reaction Mo((CH3)3CN)2(N(CH3)2)2* → Mo((CH3)3CN)2(N(CH3)2)* + N(CH3)2* on Mo(110) precovered with 1.1 (CH3)3CN per nm², slab area 1.75 × 10⁻¹⁴ cm² per cell by r²SCAN+rVV10//rev-vdW-DF2 (remark: the same calculation in rev-vdW-DF2 missed its lab check on clean surfaces' barriers; the barrier may be far too high, as the top wasn't joined to the reactant; no saddle, as the path falls straight to the products) => energy of the proposed path's top relative to the gas-phase reactant -4.41 eV
RuO4(ads) → RuO3(ads) + O(ads) on Ru(0001) at an O precoverage of 5.9 nm⁻², slab area 1.02 × 10⁻¹⁴ cm² per cell by rev-vdW-DF2 (remark: this method missed its lab check on clean surfaces' barriers; no saddle was found on the path) => energy of the proposed path's top relative to the gas-phase reactant -3.45 eV
H2O2* dissociation to 2 OH* on W(110) by rev-vdW-DF2 (remark: this method missed its lab check; no saddle, as the path falls straight to the products; a reactant or product has no intact minimum) => energy of the proposed path's top relative to the gas-phase reactant -2.49 eV